Simulation summary

When half-Heusler TiPdSn (space group F-43m) is calculated with DFT-r2SCAN, the highest polar longitudinal frequency is 243 cm-1.
When h-YFeO3 (space group P63/mmc, no. 194) is calculated with r2SCAN+U and HSE06, the highest polar longitudinal frequency is 729 cm-1.
When Ba2ZnUO6 (space group Fm-3m) is calculated with DFT-r2SCAN (remark: has imaginary modes), the highest polar longitudinal frequency is 665 cm-1.
When CoP2O6 (space group C2/c, no. 15) is calculated with r2SCAN+U and HSE06, the highest polar longitudinal frequency is 1369 cm-1.
We ran r2SCAN and r2SCAN+rVV10 on C2H3AgN4 (space group C2/c) and found that its highest polar longitudinal frequency is 3126 cm-1.
When CuMnSbO6 (space group P42nm, no. 102) is calculated with r2SCAN+U and HSE06, the highest polar longitudinal frequency is 767 cm-1.
We ran r2SCAN and r2SCAN+rVV10 on InAlP2S8 (space group P222, no. 16) and found that its highest polar longitudinal frequency is 599 cm-1.
When SrIn2N2 (space group P63/mmc, no. 194) is calculated with DFT-r2SCAN, the highest polar longitudinal frequency is 515 cm-1.
When Ho2Cu(SO4)2(TeO3)2 (space group P-1, no. 2) is calculated with r2SCAN and HSE06, the highest polar longitudinal frequency is 1252 cm-1.
We ran r2SCAN and r2SCAN+rVV10 on KAgSe (space group P4/nmm, no. 129) and found that its highest polar longitudinal frequency is 172 cm-1.
We ran DFT-r2SCAN on PrOBr (space group P4/nmm, no. 129) and found that its highest polar longitudinal frequency is 543 cm-1.
We ran r2SCAN and r2SCAN+rVV10 on Cs2Tb6N2Te7 (space group C2/m, no. 12) and found that its highest polar longitudinal frequency is 591 cm-1.
When Ca2ZnSi2O7 (space group P-421m, no. 113) is calculated with DFT-r2SCAN, the highest polar longitudinal frequency is 1091 cm-1.
We ran DFT-r2SCAN on Bi2O2(SeO4) (space group Ccce, no. 68) and found that its highest polar longitudinal frequency is 924 cm-1.
We ran r2SCAN and HSE06 on Cu3CdTi4O12 (space group Im-3) and found that its highest polar longitudinal frequency is 778 cm-1.
When CaAl4S7 (space group Pmn21, no. 31) is calculated with DFT-r2SCAN, the highest polar longitudinal frequency is 544 cm-1.
When monoclinic Gd2SiO5 is calculated with DFT-PBEsol, the highest polar longitudinal frequency is 1025 cm-1.
When LiGdSe2 (space group R-3m, no. 166) is calculated with r2SCAN and PBEsol, the highest polar longitudinal frequency is 297 cm-1.
When La7Mo7O30 (space group R-3, no. 148) is calculated with PBEsol+U, the highest polar longitudinal frequency is 854 cm-1.
When Zn2SiO4 (space group I-42m, no. 121) is calculated with DFT-r2SCAN, the highest polar longitudinal frequency is 1000 cm-1.
We ran DFT-r2SCAN on CuAlTeSe (space group I212121, no. 24) and found that its highest polar longitudinal frequency is 358 cm-1.
When Sr2AlSbTe5 (space group Cmc21) is calculated with r2SCAN and r2SCAN+rVV10, the highest polar longitudinal frequency is 354 cm-1.
When La3BeCrS7 (space group P63, no. 173) is calculated with r2SCAN and HSE06, the highest polar longitudinal frequency is 543 cm-1.
When MgMoTeO6 (space group P21212) is calculated with r2SCAN and r2SCAN+rVV10, the highest polar longitudinal frequency is 986 cm-1.